In at the bcc Mo Σ13 (510)[001] symmetric tilt boundary, 1 solute atom per 0.76 nm² by RPBE (remark: the same calculation in r2SCAN missed its lab check) → segregation energy from a substitutional site in bulk Mo (negative if bound) (most stable site) -1.29 eV